BEEF-vdW on rescaled rev-vdW-DF2 geometries predicts that O in place of one Si atom in the top plane of the Si-terminated C49-TiSi2(021) surface (axes a < c < b, O relaxes off the site) (remark: the same calculation in rev-vdW-DF2 missed its lab check on pure metals; the real surface would probably be partly covered by its own adatoms) has a substitution energy (O taken from gaseous H2O minus H2, Si returned to solid Si) of -1.09 eV and a segregation energy (from the like site 5.4 Å deep, negative if this site is favored) of -2.82 eV. r²SCAN+rVV10 on rescaled rev-vdW-DF2 geometries gives Ge substituting for one Mo atom in the outermost plane of stepped Mo(321) (remark: the same calculation in rev-vdW-DF2 missed its lab check on pure metals) a substitution energy (Ge taken from solid Ge, Mo returned to solid Mo) of -2.12 eV and a segregation energy (from the like site 4.0 Å deep, negative if this site is favored) of -2.19 eV. RPBE on r²SCAN geometries gives Sn on Ta's site in amorphous Ta50C25N25 (mean over sites) (remark: not checked against measurements; a learned potential made the glass) a substitution energy (against bulk Sn and bulk Ta) of 3.51 eV. RPBE on rescaled rev-vdW-DF2 geometries predicts that a single Ta_Si defect 4.4 Å beneath the Si-terminated t-MoSi₂(112) surface (remark: the same calculation in rev-vdW-DF2 missed its lab check on pure metals) has a substitution energy (Ta taken from solid Ta, Si returned to solid Si) of 1.56 eV. BEEF-vdW on rescaled rev-vdW-DF2 geometries predicts that F substituting for one Al atom at a depth of 2.1 Å in Al/Ru-terminated RuAl(110) (remark: the same calculation in rev-vdW-DF2 missed its lab check on pure metals) has a substitution energy (F taken from gaseous HF minus ½ H2, Al returned to solid Al) of 5.54 eV and a segregation energy (from the like site 4.2 Å deep, negative if this site is favored) of -0.19 eV. rev-vdW-DF2 predicts that substitutional S at a site 2.3 Å below the Pd(111) surface (S relaxes off the site) (remark: this method missed its lab check on pure metals) has a substitution energy (S taken from gaseous H2S minus H2, Pd returned to solid Pd) of -0.24 eV and a segregation energy (from the like site 4.5 Å deep, negative if this site is favored) of -0.18 eV. rev-vdW-DF2 predicts that the N_Ni defect 3.8 Å beneath the Si-terminated (111) surface of NiSi₂ (N relaxes off the site) (remark: this method missed its lab check on pure metals; a whole plane shifted sideways, so it may depend on the slab's size) has a substitution energy (N taken from gaseous NH3 minus 3/2 H2, Ni returned to ferromagnetic solid Ni) of 2.98 eV. r²SCAN+rVV10 on rescaled rev-vdW-DF2 geometries predicts that B in place of one N atom 2.1 Å below the TiN(100) surface (remark: the same calculation in rev-vdW-DF2 missed its lab check on pure metals) has a substitution energy (B taken from gaseous BH3 minus 3/2 H2, N returned to gaseous NH3 minus 3/2 H2) of 0.56 eV and a segregation energy (from the like site 4.3 Å deep, negative if this site is favored) of -0.16 eV. r²SCAN+rVV10 on rescaled rev-vdW-DF2 geometries predicts that I in place of one Cu atom in the top plane of the Cu(100) surface (I relaxes off the site) (remark: the same calculation in rev-vdW-DF2 missed its lab check on pure metals; metastable, as the impurity lies lower away from the site) has a substitution energy (I taken from gaseous HI minus ½ H2, Cu returned to solid Cu) of -1.53 eV and a segregation energy (from the like site 5.4 Å deep, negative if this site is favored) of -4.20 eV. rev-vdW-DF2 predicts that the Cu_Zr defect 4.3 Å beneath the Si-terminated (021) surface of ZrSi₂ (axes c < a < b, Cu relaxes off the site) (remark: this method missed its lab check on pure metals) has a substitution energy (Cu taken from solid Cu, Zr returned to solid Zr) of 4.13 eV and a segregation energy (from the like site 4.6 Å deep, negative if this site is favored) of 0.25 eV. RPBE on rescaled rev-vdW-DF2 geometries predicts that substitutional P at a site 4.6 Å below the W(100) surface (remark: the same calculation in rev-vdW-DF2 missed its lab check on pure metals) has a substitution energy (P taken from gaseous PH3 minus 3/2 H2, W returned to solid W) of 1.98 eV. rev-vdW-DF2 gives one oxygen atom incorporated on the silicon sublattice of NiSi at 4.9 Å below the Ni/Si-terminated (111) face (axes b < a < c, O relaxes off the site) (remark: this method missed its lab check on pure metals; a whole plane shifted sideways, so it may depend on the slab's size) a substitution energy (O taken from gaseous H2O minus H2, Si returned to solid Si) of 2.98 eV.